cubic In3HfN4 (space group Pm-3m, no. 221) ((110) in-plane biaxial strain of +1.6%) was studied in r2SCAN (remark: doubtful), where its lowest zone-center optical phonon frequency (negative if imaginary) equals 50.49 1/cm.
tetragonal Cu2Ta (space group I4/mmm, no. 139) was studied in vdW-DF-C09, where its lowest zone-center optical phonon frequency (negative if imaginary) equals 144.7 1/cm.
Within PBEsol, orthorhombic InRbSe (space group Cmcm, no. 63) is found to have a lowest zone-center optical phonon frequency (negative if imaginary) of 41.88 1/cm.
rhombohedral NiPt (space group R-3m, no. 166) ((11-20) in-plane biaxial strain of -1%) was studied in MEAM (force field), where its lowest zone-center optical phonon frequency (negative if imaginary) equals 142.4 1/cm.
Within PET-OMat-S (machine-learned potential), trigonal Ir6CoFe2 (space group P-31m, no. 162) ((0001) in-plane biaxial strain of +4.5%) is found to have a lowest zone-center optical phonon frequency (negative if imaginary) of 51.73 1/cm.
Within PBEsol, ε-TaN (space group P-62m, no. 189) (at p = 6 GPa) is found to have a lowest zone-center optical phonon frequency (negative if imaginary) of 150.3 1/cm.
Within B3LYP, rutile GeO2 (space group P4_2/mnm, no. 136) (strained +2.25% in shear between [001] and [110]) is found to have a lowest zone-center optical phonon frequency (negative if imaginary) of 177.0 1/cm.
Within r2SCAN, B3As2Sb (space group I-4m2) (+6.75% shear strain between [001] and [110]) is found to have a lowest zone-center optical phonon frequency (negative if imaginary) of 138.5 1/cm, a direction-averaged lattice contribution to the thermal conductivity at 300 K of 264.4 W/m·K, a κ_L perpendicular to c at 300 K of 313.2 W/m·K and a direction-averaged lattice contribution to the thermal conductivity at 300 K with every element isotopically pure of 319.1 W/m·K.